Simulation summary

Compound & Symmetry & Case & Theory & net spin moment [μB per atom] \\
\hline
Se8 V1 W3 & P-6m2 & +1.6% biaxial strain parallel to (10-10) & r2SCAN+D3(BJ) & 0.08 \\